DFT results

With PET-OMat-S (machine-learned potential), we obtain for the neutral Sb vacancy (next to 1 Al and 3 In) in InAlSb$_{2}$ (space group No. 160) (28-atom cell, from the pure elements) a defect formation enthalpy ΔH$_{f}$ of 1.93 eV.
Calculations on a neutral Zr vacancy in zinc-blende ZrC (space group F-43m) (32-atom cell, C-rich) with SevenNet-l3i5 (machine-learned potential) yield a defect formation enthalpy ΔH$_{f}$ of 6.44 eV.
With PET-OMAD-S (machine-learned potential), we obtain for a neutral In vacancy (site 3 of 6) in In8TeSeS6 (space group Cm) (32-atom cell, from the pure elements) (remark: doubtful: it relaxed to a cell whose proportions differ from the given one's by over 8%) a defect formation enthalpy ΔH$_{f}$ of 2.76 eV.
Calculations on the neutral Cu vacancy (site 2 of 3) in AuCuSn$_{2}$ (space group No. 146) (24-atom cell, from the pure elements) with DFT (PBE) yield a defect formation enthalpy ΔH$_{f}$ of 0.34 eV.
Calculations on the neutral In vacancy (site 1 of 2) in In$_{2}$GaAlAs$_{4}$ (space group No. 160) (32-atom cell, from the pure elements) with DFT-LDA (remark: doubtful: it includes the strain energy of another functional's geometry) yield a defect formation enthalpy ΔH$_{f}$ of 3.23 eV.
With PET-OMAD-S+D3(BJ) (machine-learned potential), we obtain for the neutral S vacancy (site 2 of 4) in Mo$_{3}$WS$_{8}$ (space group No. 44) (24-atom cell, from the pure elements) a defect formation enthalpy ΔH$_{f}$ of 3.48 eV.
Calculations on the neutral C vacancy in Si$_{4}$Ge$_{3}$C (space group No. 215) (64-atom cell, from the pure elements) with optB88-vdW (remark: doubtful: it includes the strain energy of another functional's geometry) yield a defect formation enthalpy ΔH$_{f}$ of 1.42 eV.
With DFT (PBEsol), we obtain for the neutral Ge vacancy in Pt$_{3}$PdGeSi$_{3}$ (space group No. 6) (32-atom cell, from the pure elements) a defect formation enthalpy ΔH$_{f}$ of 0.89 eV.
Calculations on the neutral As vacancy (site 1 of 2) in Al$_{3}$PAs$_{2}$ (space group No. 9) (36-atom cell, from the pure elements) with MACE-MPA-0 (machine-learned potential) yield a defect formation enthalpy ΔH$_{f}$ of 3.47 eV.
Calculations on a neutral Pt antisite on the Br site in potassium tetrabromoplatinate(II) (space group No. 123) (under +2.4% of biaxial strain in the (001) plane (on the ordered crystal's own axes), 28-atom cell, from the pure elements) with MACE-MPA-0 (machine-learned potential) yield a defect formation enthalpy ΔH$_{f}$ of 4.40 eV.
Calculations on a neutral Sc antisite on the Y site (site 2 of 2) in YScN$_{2}$ (space group No. 2) (24-atom cell, from the pure elements) with SevenNet-0 (machine-learned potential) yield a defect formation enthalpy ΔH$_{f}$ of -0.44 eV.
Calculations on a neutral Sb-on-P antisite (site 2 of 2) in In3P2Sb (space group P3m1) (24-atom cell, from the pure elements) with DFT (PBEsol) (remark: doubtful) yield a defect formation enthalpy ΔH$_{f}$ of 0.35 eV.
Calculations on the neutral As vacancy in wurtzite aluminum arsenide (48-atom cell, As-rich) with PBE+D3 (remark: doubtful: it includes the strain energy of another functional's geometry) yield a defect formation enthalpy ΔH$_{f}$ of 4.38 eV.
With WC, we obtain for a neutral O interstitial in tetragonal LaC2 (space group I4/mmm) (24-atom cell, C-rich) (remark: doubtful: it includes the strain energy of another functional's geometry) a defect formation enthalpy ΔH$_{f}$ of -2.83 eV.
Calculations on the neutral Ti vacancy in HfZrTiN$_{3}$ (space group No. 156) (24-atom cell, from the pure elements) with DFT (PBE) yield a defect formation enthalpy ΔH$_{f}$ of 2.96 eV.
With EAM (force field), we obtain for neutral interstitial Fe in iron (space group No. 225) (27-atom cell, from the pure elements) a defect formation enthalpy ΔH$_{f}$ of 2.90 eV.